{"formula": "Ag4Cu3(100)", "sg": "C2/m, monoclinic", "case": "9.4 Å film", "xc": "HSEsol", "calculated band gap [eV]": 0.0}
{"formula": "zeta-Ti4N3", "case": "S substituting for N (site 2 of 2), 1 in 12", "xc": "GGA-PBEsol", "remark": "doubtful: the average over energy may be far from the value at the Fermi level itself, and can even change the other way", "N(E) within ~0.4 eV of E_F [states/eV per atom]": 0.485}
{"formula": "Y6Ni2LiCu3Al6", "sg": "P-6, hexagonal", "xc": "r²SCAN", "remark": "doubtful: it includes the strain energy of another functional's geometry", "E_f [eV/atom]": -0.5}
{"formula": "La3Co2Ge4", "sg": "C2/m", "xc": "LDA", "N(E) within ~0.4 eV of E_F [states/eV per atom]": 0.675}
{"formula": "Ru4Pd4SbAs3", "sg": "P-43m, cubic", "xc": "optB86b-vdW", "N(E) within ~0.4 eV of E_F [states/eV per atom]": 0.576, "energy of mixing ΔE_mix (reference states: RuPdSb and RuPdAs, both in space group F-43m) [meV/atom]": 10.21}
{"formula": "CdHg2ZnS4", "sg": "I-42m", "xc": "SevenNet-0 (machine-learned potential)", "remark": "without LO-TO splitting", "maximum zone-center phonon frequency (no LO-TO splitting) [cm⁻¹]": 274}
{"formula": "scandium aluminate perovskite", "case": "Ge substituting for Al, 12.5% Ge", "xc": "vdW-DF", "total spin magnetic moment of the cell [Bohr magnetons]": 0.999, "largest atomic spin magnetic moment [Bohr magnetons]": 0.306}
{"formula": "Ti4Co5Cu(101)", "sg": "P4/mmm, tetragonal", "case": "8.7 Å film", "xc": "r²SCAN", "remark": "doubtful", "average distance from each atom to its closest neighbor [Å]": 2.429, "film thickness measured between the outermost atomic centers [Å]": 8.356, "shortest nearest-neighbor distance [Å]": 2.344}
{"formula": "Ta2Mo", "sg": "I4/mmm", "case": "(110) surface, 9.1 Å film", "xc": "GGA-PBEsol", "specific surface energy [J m⁻²]": 2.8}
{"formula": "Hf4NbN4(001)", "sg": "I4/m, tetragonal", "case": "4.5 Å film", "xc": "GGA-PBEsol", "calculated band gap [eV]": 0.0}
{"formula": "Fe2CoAl", "sg": "Pmmm, orthorhombic", "case": "Zn substituting for Al, 1 in 8", "xc": "MACE-MPA-0 (machine-learned potential)", "substitution energy [eV]": 1.2}
{"formula": "V6FeIr", "sg": "Pm-3, cubic", "case": "neutral interstitial N atom, 32-atom cell", "xc": "LDA", "N(E) within ~0.4 eV of E_F [states/eV per atom]": 0.847}
{"formula": "YCuS2", "sg": "P212121", "case": "(001) surface, 6.2 Å film", "xc": "r²SCAN", "valence band maximum below the vacuum level [eV]": 5.6}
{"formula": "UCoAs2", "sg": "P4/nmm, tetragonal", "case": "La substituting for U, 1 in 8", "xc": "GGA-PBEsol", "substitution energy [eV]": -1.1}
{"formula": "Ti6BSb2", "sg": "P-62m, hexagonal", "xc": "r²SCAN", "E_f [eV/atom]": -0.6}
{"formula": "Ba4Au3Al", "sg": "Pmm2, orthorhombic", "case": "neutral Al vacancy defect, 32-atom cell", "xc": "GGA-PBEsol", "N(E) within ~0.4 eV of E_F [states/eV per atom]": 0.792}
{"formula": "BaPtAl2(001)", "sg": "Cmcm, orthorhombic", "case": "11.0 Å film", "xc": "HSE12s", "electron work function [eV]": 3.3}
{"formula": "AgGa2Al5", "sg": "C2/m, monoclinic", "case": "neutral Ag on the Al site (site 4 of 4), 32-atom cell", "xc": "GGA-PBEsol", "N(E) within ~0.4 eV of E_F [states/eV per atom]": 0.356}
{"formula": "NaSe (sodium diselenide)", "sg": "P63/mmc, hexagonal", "case": "(11-20) face, 11.6 Å film", "xc": "HSE06", "average distance from each atom to its closest neighbor [Å]": 2.671, "film thickness measured between the outermost atomic centers [Å]": 9.303, "shortest nearest-neighbor distance [Å]": 2.424}
{"formula": "CdZn4O5", "sg": "I-4", "xc": "SCAN", "E_onset (α = 10 μm⁻¹) [eV]": 2.530, "reflectivity R(λ = 589 nm) [%]": 13.19, "index of refraction at 589 nm": 2.051, "k at 589 nm": 0.378, "index of refraction at 193 nm": 1.976, "k at 193 nm": 0.520}
{"formula": "ordered Cd0.6Zn0.4Te", "sg": "Cm, monoclinic", "xc": "r²SCAN", "θ_D from elastic constants [K]": 184.0}
{"formula": "CrGaSe3", "sg": "Cc, monoclinic", "case": "Pb substituting for Cr, 1 in 6", "xc": "HSE06", "calculated largest energy gap near the Fermi level [eV]": 0.436, "calculated HOMO-LUMO gap [eV]": 0.376, "total spin magnetic moment of the cell [Bohr magnetons]": 14, "largest atomic spin magnetic moment [Bohr magnetons]": 3.170}
{"formula": "IrGa2O6", "case": "(010) film, about 10 Å thick (on the ordered crystal's own axes), with Se for the outermost O", "xc": "HSE06", "calculated band gap [eV]": 0.0}
{"formula": "YIrZn", "sg": "Cmcm, orthorhombic", "case": "neutral Zn on the Ir site, 36-atom cell", "xc": "HSE06", "N(E) within ~0.4 eV of E_F [states/eV per atom]": 0.384}
{"formula": "Ca4AuBi3", "sg": "P4/mmm, tetragonal", "case": "Hg substituting for Au, 1 in 4", "xc": "PET-OMat-S (machine-learned potential)", "substitution energy [eV]": 0.4}
{"formula": "D022 TiAl3", "sg": "I4/mmm", "case": "Li substituting for Al (site 1 of 2), 1 in 27", "xc": "r²SCAN", "N(E) within ~0.4 eV of E_F [states/eV per atom]": 0.489}
{"formula": "FeCu4S4", "sg": "I-42m, tetragonal", "case": "neutral Cu on the S site, 36-atom cell", "xc": "GGA-PBEsol", "N(E) within ~0.4 eV of E_F [states/eV per atom]": 0.441, "spin polarization around the Fermi energy [%]": 14.98, "total spin magnetic moment of the cell [Bohr magnetons]": 16.51, "largest atomic spin magnetic moment [Bohr magnetons]": 2.915}
{"formula": "Ti3V3C5N", "sg": "P4/mmm", "case": "O substituting for C (site 3 of 3), 1 in 20", "xc": "GGA-PBEsol", "N(E) within ~0.4 eV of E_F [states/eV per atom]": 0.457, "spin polarization around the Fermi energy [%]": 0.35, "total spin magnetic moment of the cell [Bohr magnetons]": 0.147, "largest atomic spin magnetic moment [Bohr magnetons]": 0.041}
{"formula": "TaMo", "case": "(001) film, about 11 Å thick ({110} on the underlying cubic axes)", "xc": "WC", "N(E) within ~0.2 eV of E_F [states/eV per atom]": 0.757}
{"formula": "Mg14NbBi", "sg": "P-6m2, hexagonal", "case": "neutral Mg vacancy defect (next to 12 Mg), 48-atom cell, from the pure elements", "xc": "OFR2", "remark": "doubtful: it includes the strain energy of another functional's geometry", "E_form [eV]": 0.6}
{"formula": "UNi2Si2", "sg": "Fmmm, orthorhombic", "xc": "GGA-PBEsol", "cell parameter a [Å]": 5.512, "b-axis lattice constant [Å]": 5.513, "cell length c [Å]": 9.433}
{"formula": "ordered NbSe0.25S2.75", "sg": "Pm, monoclinic", "xc": "r²SCAN+D3(BJ)", "average distance d_avg from Nb to the 8 nearest atoms [Å]": 2.546}